crystal; system; theory; remark; result
hydrogenated amorphous silicon carbonitride (SiCN:H) with 39% H (modelled as Si36N22C28H54); reaction Si-C + H2S → Si-SH + H-C of one molecule with one Si-C bond, at one 1.92 Å bond picked for a low transition state, with the attacked Si bonded to 2 N and 2 C, and the leaving C to 1 H and 3 Si at angles of 93°, 102° and 146° to the bond, before the molecule comes; r2SCAN+rVV10; the glass is a bond-switching model; "Bader charge of the attacked Si 2.87 e; Bader charge of the leaving C -2.11 e"
p-OSG (SiCOH) with 2 CH3 per 3 Si (cell composition Si27C18O45H54); reaction Si-CH3 + HCl → Si-Cl + CH4 of one molecule with one Si-CH3 bond, at one 1.84 Å bond picked for a low product, with the attacked Si bonded to 3 O and 1 C, and the leaving C to 3 H and 1 Si at angles of 110°, 111° and 111° to the bond, in the product; r2SCAN+rVV10; the glass is a bond-switching model; "Bader charge of the attacked Si 3.21 e; Bader charge of the molecule's Cl -0.78 e"
non-crystalline Si2N2O; reaction Si-O + HCl → Si-Cl + H-O of one molecule with one Si-O bond, at one 1.63 Å bond picked for a low transition state and for a low product, with the attacked Si bonded to 3 O and 1 N, and the leaving O to 2 Si at an angle of 120° to the bond, in the product; r2SCAN+rVV10; "a learned potential made the glass; the attacked bond doesn't fully break"; "Bader charge of the attacked Si 3.15 e; Bader charge of the leaving O -1.57 e; Bader charge of the molecule's Cl -0.74 e; Bader charge of the transferred H 0.68 e"
amorphous hydrogenated silicon carbide (a-SiC:H) containing 42 at.% hydrogen (Si40C44H60 model); reaction Si-CH3 + NH3 → Si-NH2 + CH4 of one molecule with one Si-CH3 bond, at one 1.87 Å bond picked for a low transition state, with the attacked Si bonded to 1 H and 3 C, and the leaving C to 3 H and 1 Si at angles of 107°, 112° and 114° to the bond, at the transition state; r2SCAN+rVV10; the glass is a bond-switching model; "Bader charge of the attacked Si 2.69 e; Bader charge of the leaving C -0.43 e; Bader charge of the molecule's N -1.49 e; Bader charge of the transferred H 0.50 e"
hydrogenated amorphous silicon carbonitride (SiCN:H) with 21% H (modelled as Si46N32C26H28); reaction Si-N + HF → Si-F + H-N of one molecule with one Si-N bond, at one 1.73 Å bond picked as typical, with the attacked Si bonded to 2 N and 2 C, and the leaving N to 3 Si at angles of 121° and 122° to the bond, at the transition state; r2SCAN+rVV10; "the glass is a bond-switching model; the highest of 2 saddles; the attacked bond doesn't fully break"; "Bader charge of the attacked Si 2.94 e; Bader charge of the leaving N -2.02 e; Bader charge of the molecule's F -0.84 e; Bader charge of the transferred H 0.46 e"
H-free amorphous silicon oxycarbide with 9 at.% C (Si42C10O64 model); reaction Si-O + H2O → Si-OH + H-O of one molecule with one Si-O bond, TS structure for a 1.61 Å scissile bond chosen as representative, where the attacked silicon has 4 O ligands and the leaving oxygen binds 2 Si at 129° to the bond; r2SCAN+rVV10; "the glass is a bond-switching model; the attacked bond doesn't fully break"; "Bader charge of the attacked Si 3.27 e; Bader charge of the leaving O -1.53 e; Bader charge of the molecule's O -1.38 e; Bader charge of the transferred H 0.65 e"
non-crystalline SiO2; reaction Si-O + NH3 → Si-NH2 + H-O of one molecule with one Si-O bond, TS structure for a 1.63 Å scissile bond chosen as representative, where the attacked silicon has 4 O ligands and the leaving oxygen binds 2 Si at 126° to the bond; r2SCAN+rVV10; a learned potential made the glass; "Bader charge of the attacked Si 3.21 e; Bader charge of the leaving O -1.54 e; Bader charge of the molecule's N -1.54 e; Bader charge of the transferred H 0.58 e"
amorphous SiOCN with 11 at.% H (Si40O40N18C10H14 model); reaction Si-O + H2 → Si-H + H-O of one molecule with one Si-O bond, at one 1.68 Å bond picked for a low transition state, with the attacked Si bonded to 2 O, 1 N and 1 C, and the leaving O to 2 Si at an angle of 153° to the bond, with the molecule beside it, before it reacts; r2SCAN+rVV10; the glass is a bond-switching model; "Bader charge of the attacked Si 3.04 e; Bader charge of the leaving O -1.63 e; Bader charge of the molecule's attacking H -0.03 e; Bader charge of the transferred H 0.03 e"
organosilicate glass (SiCOH) with one methyl group to three Si (modelled as Si30C10O55H30); reaction Si-CH3 + HCl → Si-Cl + CH4 of one molecule with one Si-CH3 bond, at one 1.84 Å bond picked for a low product, with the attacked Si bonded to 3 O and 1 C, and the leaving C to 3 H and 1 Si at angles of 111°, 111° and 111° to the bond, with the molecule beside it, before it reacts; r2SCAN+rVV10; the glass is a bond-switching model; "Bader charge of the attacked Si 3.16 e; Bader charge of the leaving C -0.81 e; Bader charge of the molecule's Cl -0.36 e; Bader charge of the transferred H 0.35 e"
FSG (SiOF) with 7 at.% F (modeled as Si36F8O68); reaction Si-F + NH3 → Si-NH2 + HF of one molecule with one Si-F bond, at one 1.58 Å bond picked for a low transition state, with the attacked Si bonded to F at 1.58, O at 1.60, O at 1.61 and O at 1.62 Å, and the leaving F to Si at 1.58 Å, the 1st of 2 such, at the transition state; r2SCAN+rVV10; "the glass is a bond-switching model; other bonds change too; the highest of 2 saddles"; "Bader charge of the attacked Si 3.23 e; Bader charge of the leaving F -0.81 e; Bader charge of the molecule's N -1.55 e; Bader charge of the transferred H 0.61 e"
silicon-rich hydrogenated amorphous silicon nitride (SiN:H) with 13% H (modelled as Si52N56H16); reaction Si-N + H2O → Si-OH + H-N of one molecule with one Si-N bond, at one 1.75 Å bond picked for a low transition state, with the attacked Si bonded to 3 N and 1 Si, and the leaving N to 1 H and 2 Si at angles of 109° and 123° to the bond, in the product; r2SCAN+rVV10; "the glass is a bond-switching model; the attacked bond doesn't fully break"; "Bader charge of the attacked Si 2.67 e; Bader charge of the leaving N -1.68 e; Bader charge of the molecule's O -1.43 e; Bader charge of the transferred H 0.46 e"
amorphous organosilicate dielectric (SiCOH) containing one -CH3 group per silicon atom (simulated as Si22C22O33H66); reaction Si-CH3 + H2 → Si-H + CH4 of one molecule with one Si-CH3 bond, bare network before the molecule enters, at one typical 1.84 Å bond between the target Si center with 3 O and 1 C ligands and a leaving C connected to 3 H and 1 Si at 111, 111 and 111 degrees to that bond; r2SCAN+rVV10; the glass is a bond-switching model; "Bader charge of the attacked Si 3.16 e; Bader charge of the leaving C -0.76 e"